Computed values

According to LDA, Au2WS4 (space group P222) (remark: doubtful: it includes the strain energy of another functional's geometry) has a relative energy vs. P-42m ordering of 82.79 meV/atom.

At the optB86b-vdW level, SnGeSi6 (space group Cm) (Cm-ordered, unlike-pair fraction 50%) (remark: doubtful: it includes the strain energy of another functional's geometry) shows a relative energy vs. P-42m ordering of -3.635 meV/atom.